First-principles data

We ran MACE-MPA-0 (machine-learned potential) on a neutral vacancy on the selenium sublattice (site 2 of 2) in SSeSr2 [P4/nmm, tetragonal] (relative to the pure elements, supercell of 32 atoms) and found that its defect formation energy is 4.74 eV. When a neutral vacancy on the tellurium sublattice (site 2 of 3) in Mo2STe3 [P3m1, trigonal] (relative to the pure elements, supercell of 24 atoms) is calculated with DFT (LDA) (remark: doubtful: it includes the strain energy of another functional's geometry), the defect formation energy is 3.09 eV. When a neutral vacancy on the zinc sublattice in MgTe2Zn [P3m1, trigonal] (relative to the pure elements, supercell of 36 atoms) is calculated with DFT-PBEsol, the defect formation energy is 2.58 eV. We ran PET-OMat-S (machine-learned potential) on a neutral vacancy on the tellurium sublattice (next to 3 Sc) in SbScSeTe2 [R3m, rhombohedral] (-1% biaxial strain in the (0001) plane of the ordered structure, 35-atom supercell, referenced to the pure elements) and found that its defect formation energy is 1.55 eV. We ran PET-OMat-S (machine-learned potential) on a neutral vacancy on the calcium sublattice (next to 2 C, 6 Ca and 12 Si) in CCa2Si3 [R32, rhombohedral] (relative to the pure elements, supercell of 24 atoms) and found that its defect formation energy is 2.18 eV. We ran PET-OMat-S (machine-learned potential) on neutral antisite copper on the aluminum sublattice in AlCu [R-3m, rhombohedral] (Cu-rich case, periodic cell with 32 atoms) and found that its defect formation energy is -0.29 eV. We ran DFT-r2SCAN on a neutral vacancy on the nitrogen sublattice (next to 1 Hf and 5 Ti) in Hf2N5Ti3 [I4/mmm, tetragonal] (relative to the pure elements, supercell of 50 atoms) and found that its defect formation energy is 3.01 eV. We ran DFT (LDA) on a neutral vacancy on the oxygen sublattice in CdO [P4_2/mnm, tetragonal] (O-rich case, periodic cell with 32 atoms) (remark: doubtful: it includes the strain energy of another functional's geometry) and found that its defect formation energy is 2.78 eV. When a neutral vacancy on the rhodium sublattice in AlRh3 [P6_3/mmc, hexagonal] (Rh-rich case, periodic cell with 24 atoms) is calculated with PET-OMat-S (machine-learned potential), the defect formation energy is 1.46 eV. When neutral antisite tin on the germanium sublattice in Ge2O8SnTi [Cmmm, orthorhombic] (relative to the pure elements, supercell of 24 atoms) is calculated with DFT-PBEsol, the defect formation energy is 0.30 eV. When a neutral Cl vacancy in tetragonal YOCl [P4/nmm] (24-atom cell, from the pure elements) is calculated with DFT-PBE, the defect formation energy is 3.92 eV. When a neutral O vacancy (site 2 of 3) in Mg3ZnO4 [Pmmm] (32-atom cell, from the pure elements) is calculated with DFT-PBEsol, the defect formation energy is 5.58 eV. We ran DFT-PBEsol on a neutral Li vacancy in LiZn3 [P63/mmc] (24-atom cell, Zn-rich) (remark: doubtful: it includes the strain energy of another functional's geometry) and found that its defect formation energy is 1.18 eV. When a neutral Ga vacancy in Al3GaP4 [P-43m] (32-atom cell, from the pure elements) is calculated with DFT-PBE, the defect formation energy is 4.64 eV. When a neutral vacancy on the scandium sublattice in NSc [I4/mmm, tetragonal] (-3% biaxial (001) strain, 32-atom supercell, N-rich conditions) is calculated with PBE+rVV10L (remark: doubtful: it includes the strain energy of another functional's geometry), the defect formation energy is 5.18 eV. We ran revTPSS on a neutral C interstitial in ZrNbN2 [Pmma] (32-atom cell, from the pure elements) (remark: doubtful: it includes the strain energy of another functional's geometry) and found that its defect formation energy is 5.21 eV.